HSE12 run on TiZn4Zr5 (P4/mmm), (110)-oriented surface, 6.9 Å thick layer finished: density of states within about 0.2 eV of the Fermi level = 0.687 states/eV per atom
HSE06 run on Mo5Ta (P-3m1), (11-20)-oriented surface, 4.5 Å thick layer finished: density of states within about 0.2 eV of the Fermi level = 0.881 states/eV per atom